{"compound": "clean MgO(100) surface", "system": "ordered monolayer of the alcohol C4H10O (R-OH → RO* + H*, R = butyl, H* on a surface anion), 3.25 molecules per nm², 2 per cell", "method": "BEEF-vdW on rev-vdW-DF2 geometries", "remark": "this kind of calculation missed its lab check; such changes were mostly too negative; protons moved, so the layer isn't quite the equation's product", "change in work function on coating (the step in the vacuum level, with no band bending) [eV]": 0.01}
{"compound": "Ru(0001) (clean)", "system": "band of the antisymmetric N-C stretch of CH3 bonded to N (mixed with the rock of CH3 bonded to N; the 3rd highest in wavenumber of 3 such; 2 modes per cell) at the reacting site after the step Ti(NMe2)4 → Ti(NMe2)3* + NMe2*, 1.0 nm² cell", "method": "rev-vdW-DF2", "remark": "such values missed their lab check in r2SCAN+rVV10; the product may have lower forms", "harmonic wavenumber (intensity-weighted mean) [cm-1]": 1007}
{"compound": "4H-SiC", "space_group": "#186", "system": "N at an interstitial site (N(i)), 4H polytype, charge -1, no free-carrier scattering, 1e20 defects/cm³, 300 K, relaxation-time approximation", "method": "PBEsol (partly with r2SCAN force constants) + T-matrix and Boltzmann transport", "remark": "the same calculation in r2SCAN missed its lab check on dopants that give free carriers; the defect's scattering is probably a little low; from a small supercell, whose images affect the defect strongly", "phonon frequency (below which 50% of the heat is carried) [THz]": 2.6, "phonon mean free path (below which 50% of the heat is carried) [nm]": 450}
{"compound": "N,Cl-codoped monoclinic ZrO2 (P21/c) with N on 3.12% and Cl on 3.12% of anion sites", "system": "stress-free, Zr32O60N2Cl2 cell", "method": "r2SCAN+rVV10", "effective coordination number of Cl": 3.0, "mean bond length of Cl [Å]": 2.529}
{"compound": "P_Si–H complex near the interface of HfO2/SiO2 on Si0.75Ge0.25(001) strained to Si", "system": "7.3 Å into the Si0.75Ge0.25 from interface 1, the upper (001) face of Si0.75Ge0.25 against SiO2", "method": "hybrid DFT (HSE06)", "remark": "one site in one model; the passivant doesn't stay bonded at the defect; its depth differs with its charge; not checked against measurements", "binding energy (positive if bound) relative to a free H atom (Fermi level at mid-gap of Si0.75Ge0.25) [eV]": 1.14, "binding energy (positive if bound) relative to a free H atom (Fermi level at the CBM of Si0.75Ge0.25) [eV]": 1.59}
{"compound": "bare Al(111)", "system": "ordered monolayer of the thiol C4H10S (R-SH → RS* + ½ H2, R = butyl), 3.63 molecules per nm², 1 per cell", "method": "BEEF-vdW on rev-vdW-DF2 geometries", "remark": "not checked against measurements", "work function of the uncoated surface [eV]": 4.29}
{"compound": "the reaction Mo((CH3)3CN)2(N(CH3)2)2* → Mo(CH3C(CH2)(CH3)N)((CH3)3CN)(N(CH3)2)2* + H* on Mo(321) precovered with 7.8 O per nm²", "system": "1.67 nm² cell", "method": "optB88-vdW//rev-vdW-DF2", "remark": "the same calculation in rev-vdW-DF2 missed its lab check on clean surfaces' barriers; the layer rearranges into a higher form than its reference, and a lower one may exist", "energy of the transition state relative to the gas-phase reactant [eV]": -2.10, "energy of the transition state less that on the clean surface, both relative to the gas [eV]": 1.95}
{"compound": "gas-phase reaction Ir[MeC(NMe)2](CO)2 + NH2 → Ir(CH3NC(CH2)NCH3)(CO)2 + NH3", "system": "Me-amd: N,N'-dimethylacetamidinate", "method": "ωB97X-D3(BJ)", "C-H distance (reacting bond in the first reactant) [Å]": 1.10, "C-H Mayer bond order (reacting bond in the first reactant)": 0.94, "Hirshfeld charge on the Ir in the first reactant [e]": 0.06, "Hirshfeld charge on the C at the reaction site in the first reactant [e]": -0.10}
{"compound": "gaseous Cu(nacnac)(OH2)⁺", "system": "doublet, cation of: aqua(N,N'-dimethyl-2,4-pentanediiminato)copper", "method": "ωB97X-D3(BJ)", "remark": "a structure keeps a stray imaginary mode", "Cu-N distance (center to ligand) [Å]": 1.983, "Cu-O distance [Å]": 2.030, "N-Cu-N angle [degrees]": 101, "N-Cu-O angle [degrees]": 130}
{"compound": "bixbyite In2O3", "space_group": "Ia-3", "system": "Al on In's site next to Mo on In's site, charge +1, spin 1, on the In site with 6 O at a mean 2.18 Å and the In site with 6 O at a mean 2.19 Å, about C1 symmetry, nucleus: In with 6 O at 2.11 to 2.28 Å, 3.37 Å from the atom with the most spin", "method": "hybrid DFT (HSE06)", "remark": "the isotropic part lacks core polarization", "principal ¹¹⁵In hyperfine value (smallest in size) [MHz]": 68.5, "principal ¹¹⁵In hyperfine value (middle in size) [MHz]": 68.6, "principal ¹¹⁵In hyperfine value (largest in size) [MHz]": 72.0}
{"compound": "ZrHfO4", "space_group": "#7", "system": "W–Ga defect pair (W(Hf)–Ga(Hf)), polar orthorhombic phase, Hf and Zr in alternate (001) planes, charge 0, spin 1/2, about C1 symmetry, nucleus: W with 7 O at 1.89 to 2.28 Å, part of the defect and with the most spin", "method": "hybrid DFT (HSE06)", "remark": "transition-metal guests' couplings missed their lab check; much of the isotropic part may be the PAW potential's error; the PAW potential made test molecules' isotropic parts too large; the orbital term is left out, and may be large; the isotropic part lacks core polarization; in a test radical the isotropic part was over 25% off the all-electron value", "principal ¹⁸³W hyperfine value (smallest in size) [MHz]": -134, "principal ¹⁸³W hyperfine value (middle in size) [MHz]": -152, "principal ¹⁸³W hyperfine value (largest in size) [MHz]": -250}
{"compound": "loss of one H atom from adsorbed CHCC to the surface, forming CCC* and H*, on Si-terminated Mo5Si3(110)", "method": "harmonic transition-state theory on r2SCAN+rVV10//rev-vdW-DF2", "remark": "the same calculation in rev-vdW-DF2 missed its lab check on barriers", "log10 of the forward rate constant in s⁻¹ (200 °C)": 3.0, "log10 of the forward rate constant in s⁻¹ (300 °C)": 4.8, "log10 of the forward rate constant in s⁻¹ (400 °C)": 6.0, "log10 of the backward rate constant in s⁻¹ (300 °C, per site at unit coverages)": 2.7}
{"compound": "bare AlN(10-10)", "system": "ordered monolayer of the sulfonic acid C8H18O3S (R-SO3H → RSO3* + H*, R = octyl, H* on a surface anion), 3.24 molecules per nm², 1 per cell", "method": "rev-vdW-DF2", "number of gauche bonds in the tails [per cell]": 0, "mean number of bonds to the surface [per molecule]": 2, "mean bond length from the molecule's O to the surface's Al [Å]": 1.89}
{"compound": "acid hydrolysis of the Si–O bond in the SiO2 cluster model SiF3-OSi(OH)3 by aqueous H3O⁺", "system": "4 further explicit waters, etchant at 1 mol/L, associative path", "method": "PBE0-D3(BJ)/SMD//B3LYP-D4", "remark": "this method missed its lab check; in ωB97M-V/SMD it lies below a neighboring minimum, so is no barrier from that side; probably too high, as the hydronium must stay beside the bond", "Gibbs energy of the second transition state relative to the separated reactants (H transfer, 25 °C) [kJ/mol]": 30.5}
{"compound": "cyclo[C(CH3)(O)CHCHCHCH](ads) on Rh(100)", "method": "rev-vdW-DF2", "net Bader charge on the adsorbate [e]": -0.56, "work function change on adsorption (one adsorbate per 1.16 nm²) [eV]": -0.82, "highest harmonic wavenumber of the adsorbate [cm-1]": 3063}
{"compound": "oxidation of Si(OH)3-H at the Si-H bond by aqueous H2O2 in the presence of NH3", "system": "3 further explicit waters, etchant at 1 mol/L, its parts already together, multistep oxidation", "method": "ωB97M-V/SMD//B3LYP-D4", "remark": "this method missed its lab check", "electronic energy of the reactant complex relative to the separated reactants [kJ/mol]": -51.6, "electronic energy of the first transition state relative to the separated reactants (Si-O forms) [kJ/mol]": -16.4, "electronic energy of the intermediate relative to the separated reactants (adduct) [kJ/mol]": -41.9, "electronic energy of the product complex relative to the separated reactants [kJ/mol]": -498.5}
{"compound": "amorphous SiO2 with 4.1 OH per nm²", "system": "reaction O-H* + O-GeH3* → (O)2GeH2* + H2 (later ligand exchange; following O-H* + Ge2H6 → O-GeH3* + GeH4; the grafted Ge is bonded to one O of the surface; GeH3 = germyl), 1.45 nm² cell", "method": "rev-vdW-DF2//r2SCAN+rVV10", "remark": "not checked against measurements; one patch of a glass that a learned potential made", "reaction energy (to the separated products, at the best site found) [eV]": 0.11}
{"compound": "N on O's site with added H near the interface of amorphous SiO2 on β-Ga2O3(-201)", "system": "3.1 Å into the β-Ga2O3 from interface 1", "method": "DFT (r2SCAN)", "remark": "one site in one model; the passivant doesn't stay bonded at the defect; not checked against measurements", "binding energy (positive if bound) relative to interstitial H 5.2 Å into the β-Ga2O3 (Fermi level at the VBM of β-Ga2O3) [eV]": -0.21}
{"compound": "single magnesium adatom at a close-packed step of Nb(110)", "method": "transition-state theory on PBEsol", "remark": "the same calculation in r2SCAN+rVV10 missed its lab check on barriers", "rate per path of descending the step by a hop (25 °C) [s⁻¹]": 5500, "rate per path of descending the step by a hop (100 °C) [s⁻¹]": 310000, "rate per path of descending the step by a hop (250 °C) [s⁻¹]": 3e+07, "rate per path of descending the step by a hop (400 °C) [s⁻¹]": 3.9e+08}
{"compound": "cleavage of the Si–Br bond by water, assisted by HF, in the SiH2(SiH3)–Br cluster model of halogen-etched silicon in aqueous solution", "system": "3 further explicit waters, etchant at 1 mol/L, associative path", "method": "r2SCAN-D4/SMD//B3LYP-D4", "remark": "this method missed its lab check; another of the molecules may react from a side branch more easily; rough, as its top isn't a saddle", "Gibbs energy barrier at 25 °C (largest rise from the reactants or any minimum reached first) [kJ/mol]": 31.7, "log10 of the Eyring rate per bond in s⁻¹ (25 °C, 1 mol/L of etchant)": 7.2}
{"compound": "NH2/NH-terminated β-Si3N4(10-10) (4.5 NH2 nm⁻², 4.5 NH nm⁻²)", "system": "band of the scissor of NH2 bonded to Si (4 modes per cell) at the reacting site after the step N-H* + HfCl4 → N-HfCl3* + HCl, 1.3 nm² cell", "method": "rev-vdW-DF2", "remark": "such values missed their lab check in r2SCAN+rVV10; the product may have lower forms", "harmonic wavenumber (intensity-weighted mean) [cm-1]": 1532}
{"compound": "adsorbate-free cubic-phase TaN(100) with structural distortion", "system": "surface Ta atom (bonded to 5 N, and to S of the adsorbate; 0.7 Å below the adsorbate-free surface's top heavy atom) beside intact adsorbed H2S, coverage 0.65 per nm²", "method": "r2SCAN ΔSCF on r2SCAN+rVV10 geometries", "remark": "its lab check passed, but had no case like this; the thin slab distorts; the surface is metastable, as it has a lower form; the slab is probably too thin, so it may be 0.4 eV off; at best metastable, as a reacted form is lower", "core-level Ta 4f7/2 binding-energy shift (relative to the substrate's own line) [eV]": -0.14, "initial-state part of the Ta 4f7/2 shift (relative to the substrate's own line) [eV]": -0.25, "final-state (screening) part of the Ta 4f7/2 shift (relative to the substrate's own line) [eV]": 0.11}
{"compound": "decomposition of surface-bound SiH(CH3)3 to surface-bound Si(CH3)3 and H on Ir(111) with 7.8 coadsorbed Cl atoms per nm²", "system": "1.03 nm² cell", "method": "RPBE//rev-vdW-DF2", "remark": "the search may have missed a lower arrangement of the layer; the reactant is unbound in this method, so this means little", "activation barrier from the adsorbed reactant [eV]": 1.60}
{"compound": "interstitial molecular O2 in amorphous indium zinc oxide (In:Zn = 1:5)", "system": "at a site beside a void where it rests at charge 0 as a triplet O2 molecule, with O bonded to Zn at 2.33 Å, Zn at 2.38 Å, Zn at 2.41 Å, and O bonded to Zn at 2.23 Å, Zn at 2.45 Å, Fermi level at the conduction band minimum, against O2 gas", "method": "DFT (r2SCAN)", "remark": "a learned potential made the glass; not checked against measurements, and a related check on crystals missed; without dispersion; one site in one model", "formation energy (charge -1) [eV]": 0.93}
{"compound": "reaction Ni(CH2CHCH2)(Cp)* → Ni(CH2CCH2)(Cp)* + H* on Ni-terminated δ-Ni2Si(100) (axes b < a < c) precovered with 4.8 I per nm²", "system": "1.05 nm² cell", "method": "harmonic transition-state theory on RPBE//rev-vdW-DF2", "remark": "the barrier may be too high, as the path starts above the reactants' lowest state; the layer rearranges into a higher form than its reference, and a lower one may exist; a lower path may have been missed; may be too fast, as any rise to the separated fragments isn't counted; the reactant is unbound in this method, so this means little", "log10 of the forward rate constant in s⁻¹ (200 °C)": 0.2, "log10 of the forward rate constant in s⁻¹ (300 °C)": 2.5, "log10 of the forward rate constant in s⁻¹ (400 °C)": 4.1}
{"compound": "Ge(001) 2×1 surface without co-adsorbates", "system": "reaction CH3* + H* → CH4(g) (recombinative desorption) at the two atoms of one dimer (Ge-CH3 and Sn-H), 2.56 nm² cell", "method": "r2SCAN+rVV10", "remark": "the surface rearranged as it relaxed", "zero-point correction to the activation barrier [eV]": -0.05, "zero-point correction to the reaction energy (to the separated products) [eV]": 0.04}
{"compound": "tetragonal BaTiO3", "space_group": "P4mm", "system": "Y on Ba's site", "method": "hybrid DFT (HSE06)", "remark": "the perfect host is probably unstable at 0 K; the host's gap is unsure; this method missed its lab check", "transition level below conduction band (+1/0) [eV]": 0.00}
{"compound": "amorphous phase of In-Ga-Zn-O with 1:4:1 cation stoichiometry", "system": "Zn atom (bonded to 4 O; 3.73 Å from the defect) at an O vacancy (charge 0; the missing O was bonded to 3 Ga; nearest metals Ga at 1.2 Å, Ga at 1.7 Å, Ga at 3.0 Å, Zn at 3.1 Å and Ga at 3.5 Å)", "method": "DFT (r2SCAN)", "remark": "not checked against measurements; a learned potential made the glass; with the core hole its sign may differ", "initial-state Zn 1s binding-energy shift (relative to its element's mean in the defect-free film) [eV]": -0.09, "initial-state Zn 1s binding-energy shift (relative to the same atom without the defect) [eV]": 0.03}
{"compound": "a-In-Ga-O (cation ratio In:Ga = 1:1)", "system": "O atom (bonded to 3 In and 1 Ga; 2.88 Å from the defect) at an O vacancy with one H 3.2 Å away (charge -1; as H on metal; the missing O was bonded to 3 In and 1 Ga; the metals nearest to the vacant site are Ga at 1.7 Å, In at 1.8 Å, In at 2.5 Å, Ga at 3.6 Å and Ga at 3.7 Å)", "method": "HSE06 on r2SCAN geometries", "remark": "such values missed their lab check; a learned potential made the glass; metals trap two of the electrons, and in HSE06 such forms are almost never as stable as charge +1", "quadrupole coupling C_Q of ¹⁷O [MHz]": 2.79}
{"compound": "amorphous Ga2O3", "system": "Ga atom (neighbours O at 1.82, 1.88 and 1.89 Å; H at 1.54 Å; nearest metal Ga at 2.89 Å; 1.54 Å from the defect) at interstitial H (charge -1; as H on metal; nearest metals Ga at 1.5 Å, Ga at 2.5 Å, Ga at 2.8 Å, Ga at 3.0 Å and Ga at 3.2 Å)", "method": "DFT (r2SCAN)", "remark": "not checked against measurements; a learned potential made the glass; usually not the lowest form at this charge; includes a lasting rearrangement of the glass; without the cell's charged background, about 0.2 eV higher per unit of positive charge; with the core hole its sign may differ", "initial-state Ga 1s binding-energy shift (relative to its element's mean in the defect-free film) [eV]": -0.28, "initial-state Ga 1s binding-energy shift (relative to the same atom without the defect) [eV]": -0.43}
{"compound": "Nb2O5 (amorphous)", "system": "one triplet O2 molecule, at one cell's bottleneck, in a ring of 8 Nb and 8 O atoms, centred 1.94 Å from the nearest atom of the undisturbed glass, closest contact O to O 2.37 Å", "method": "r2SCAN+rVV10", "remark": "not checked against measurements; a learned potential made the glass; bonds of the glass change; the search can miss sites where the gas takes an electron or reacts; a lower path may be missing", "barrier to permeation (highest point of the easiest path through the glass, relative to the free gas) [eV]": 1.82, "zero-point correction to the barrier to permeation [eV]": 0.05}
{"compound": "transition state for the gas-phase protolysis reaction Si(CH3)4 + CH3CH2OH → Si(CH3)3(OCH2CH3) + CH4", "system": "singlet path", "method": "ωB97X-D3(BJ)", "Si-C distance (breaking bond) [Å]": 2.28, "Si-C Mayer bond order (breaking bond)": 0.66, "H-O distance (breaking bond) [Å]": 1.08, "H-O Mayer bond order (breaking bond)": 0.61, "Si-O distance (forming bond) [Å]": 1.92, "Si-O Mayer bond order (forming bond)": 0.56}